At the r²SCAN+rVV10 level, ordered Hf0.5Zr0.5O2(11-1) surface (space group P-1) shows an ionisation potential from a semi-local functional of 7.26 eV and a depth of the conduction band minimum below the vacuum level in semilocal DFT of 2.95 eV. At the PBEsol level, Ti2Hf4C2N3 (space group C2/m) shows an atomic volume of 12.1 Å³/atom. According to r²SCAN+rVV10, Sn2GeS3 (space group Pnma) has an atomic volume of 23.4 Å³/atom. At the RPBE level, Al12Ga4GeAs15 (space group R3m) (remark: −0.68 eV on another face) shows a ΔE_N (RPBE) of 0.02 eV. At the r²SCAN+rVV10 level, TcBi31As16S32 (space group Pm) (remark: the magnetic order is undecided) shows a total magnetic moment per atom of 0.03 μ_B/atom. At the r²SCAN level, MgSiO3 (space group Pbcn) shows a total magnetic moment per atom of 0.00 μ_B/atom. At the r²SCAN level, SnLa2O (space group P21/c) shows a crystal density of 5.95 g/cm^3, a formation energy with respect to competing phases of 67 meV per atom, an atomization energy per atom of 5.51 eV atom⁻¹ and a density of states at the Fermi energy of 0.02 per eV per atom. At the r²SCAN+rVV10 level, GaCd3Cu8GdGe3Te4Se12 (space group Pm) shows a calculated E_gap of 0.40 eV. According to r²SCAN, Na (space group P42/mnm) has a crystal density of 1.00 g/cm^3, a formation energy with respect to competing phases of 12 meV per atom, an atomization energy per atom of 1.07 eV atom⁻¹ and a density of states at the Fermi energy of 0.47 per eV per atom. As measured, Na (bcc, Im-3m) has a density of 0.97 g/cm³ and a cohesive energy of 1.11 eV per atom. At the r²SCAN level, GaFe8(201) surface (space group C2/m) shows a surface energy of 2.44 J/m². At the r²SCAN level, SrTeO3 (space group P21/c) shows an elastic shear modulus of 28 GPa and a Young's modulus E of 71 GPa. At the r²SCAN level, the (10-11) surface of W3OsC2 (space group P-6m2) shows a surface energy of 3.59 J/m². At the r²SCAN level, Be3Ni4Si (space group R-3m) shows a formation energy per atom of -0.48 eV atom⁻¹. At the r²SCAN+U level, CrNi15Mg8O24 (space group Cmm2) (remark: the magnetic order is undecided) shows a total magnetic moment per atom of 0.04 μ_B/atom. According to r²SCAN+rVV10, ZnBe3Po4(10-12) surface (space group P3m1) has a surface energy of 0.50 J/m². At the r²SCAN+rVV10 level, the (201) surface of AcSBr (space group Pnma) shows a surface energy of 0.62 J/m². According to r²SCAN, IrSnBr5 (space group P21/c) (no spin) has an atomic volume of 34.7 Å³/atom. At the HSE06 level, tetragonal perovskite TiBaO3 shows a minimum vertical separation between the two lowest conduction bands near the CBM (HSE06, up to 5 eV) of 0.45 eV. According to HSE06, NaSrTaSiO6 (space group F-43m) has a calculated smallest direct band-gap energy E_g,dir of 4.92 eV, a calculated E_g (with SOC) of 4.81 eV, a crystal density of 6.45 g/cm^3 and a formation energy with respect to competing phases of 118 meV per atom. At the r²SCAN level, Al7Ni2Mn7 (space group Pmm2) shows an atomic volume of 13.3 Å³/atom. According to r²SCAN, Ga3Na3Sb4O12 (space group I-43d) has an elastic shear modulus of 14 GPa and a Young's modulus E of 37 GPa. According to r²SCAN, Nb4CsO10 (space group C2/m) has an elastic shear modulus of 28 GPa and a Young's modulus E of 71 GPa. According to r²SCAN+rVV10, In31MnAs31S (space group R3m) has a calculated E_gap of 0.16 eV. According to r²SCAN, Ru4Sr3O12 (space group I4/mmm) has a maximum local magnetic moment of 1.32 μ_B, a magnetization of 0.50 T, an absolute spin polarisation at the Fermi level of 86 % and an energy gain of the FM state over the most stable alternative spin configuration of 7 meV per magnetic atom. According to HSE06, as a correction to r²SCAN+rVV10, TlIn3O8H8F4(1-11) surface (space group P-1) has an ionization energy of the lowest-energy surface (HSE06) of 7.94 eV and a depth of the HSE06 conduction band minimum below the vacuum level of 4.30 eV. At the r²SCAN level, TaLaCaO4F2 (space group P-1) shows a crystal density of 6.15 g/cm^3, a formation energy with respect to competing phases of 36 meV per atom and an atomization energy per atom of 6.74 eV atom⁻¹. At the r²SCAN level, the (310) surface of Ir3CuBe4 (space group Im-3m) shows a surface energy of 2.60 J/m². According to the study of doping limits (r²SCAN, against HSE06's band edges), Nb2Be3N4 (space group P63/mmc) has a p-type doping limit relative to the valence band maximum of -0.49 eV and an n-type pinning energy below the CBM of 1.13 eV. According to r²SCAN, HfBa2O4 (space group I4/mmm) has a formation energy per atom of -3.42 eV atom⁻¹. At the HSE06 level, half-Heusler NiScSb shows a calculated smallest direct band-gap energy E_g,dir of 1.55 eV. At the HSE06 level, SnCrAsO6 (space group P42nm) (remark: the magnetic order is undecided) shows a maximum local magnetic moment of 2.44 μ_B, a magnetization of 0.00 T and an energy gain of the FM state over the most stable alternative spin configuration of -1 meV per magnetic atom. At the r²SCAN level, the (210) surface of HfZnSi (space group Pnma) (slab: large) shows a ΔE_H* (r2SCAN) of -0.32 eV.